First-principles data

HSE06 run on F6NiRh (space group R-3) finished: calculated smallest direct gap = 2.21 eV
r²SCAN run on AlSb2Zr (space group Amm2) finished: average partial charge on zirconium by Bader partitioning = 1.38 e, average partial charge on aluminum by Bader partitioning = 0.95 e, average partial charge on antimony by Bader partitioning = -1.17 e